Calculated properties

GGA-PBEsol predicts that Ga3In2P3Se3 (space group Pmm2, No. 25) has a bulk modulus of 49 GPa.

HSE predicts that In4AuPd (space group P4/mmm, No. 123) has a bulk modulus of 78 GPa.